DFT results

clausthalite (PbSe) by PBE → longitudinal acoustic velocity (polycrystalline average) 3.220 km s⁻¹, polycrystalline transverse sound velocity 1.833 km s⁻¹, Debye temperature from elastic constants 195.0 K; vs measured: longitudinal speed of sound = 3200 m/s (300 K, ultrasonic pulse-echo), transverse speed of sound = 1760 m/s (NaCl type), Debye temperature = 156 K (0 K)